First-principles data

crystal & case & functional & remark & a$_{iso}$(²⁷Al) [MHz] & ²⁷Al dipolar hyperfine coupling b (A$_{∥}$ = a$_{iso}$ + 2b) [MHz] \\
\hline
w-aluminium nitride & defect pair of a zinc-for-aluminum substitution and a vacant nitrogen site (Zn$_\text{Al}$–Va$_\text{N}$), charge +1, spin 1/2, about Cs symmetry, nucleus: Al with 3 N at 1.82 to 1.83 Å, 3.53 Å from the atom with the most spin & PBEsol on HSE06 geometries & the isotropic part lacks core polarization & 6.83 & 5.41 \\